compound; case; theory; remark; result
fcc-Rh(100) + 1 S adatom/cell; surface cell area 116 Å²; r2SCAN + Boltzmann transport; this method missed its lab check; "diffuse scattering fraction 1 - p (0 for specular scattering) 0.582; resistivity size-effect coefficient per surface, Δρ × t, thick-film limit 3.88 μΩ cm nm; non-specular (diffuse) scattering cross section per defect 20.0 Å²; rise in ρd above the clean-surface value, normalised to one defect per nm² 1.33 μΩ cm nm"
rough fcc Ir(111) surface with 0.25 monolayer of self-adatoms randomly distributed over lattice sites; ensemble average over 2 supercells, each 102 Å² in surface area; PBEsol+SOC + Boltzmann transport; the same calculation in r2SCAN missed its lab check; "diffuse scattering fraction 1 - p (0 for specular scattering) 0.817; resistivity size-effect coefficient per surface, Δρ × t, thick-film limit 5.09 μΩ cm nm"
hcp Ru(0001) with a flat, clean surface; surface cell area 101 Å²; PBEsol + Boltzmann transport; the same calculation in r2SCAN missed its lab check; "diffuse scattering fraction 1 - p (0 for specular scattering) 0.034; resistivity size-effect coefficient per surface, Δρ × t, thick-film limit 0.25 μΩ cm nm; surface diffuseness 1 − p of the unrelaxed structure (0 = fully specular) 0.034; resistivity increase due to surface scattering times film thickness, per surface, for thick films with specularity set to zero 7.19 μΩ cm nm"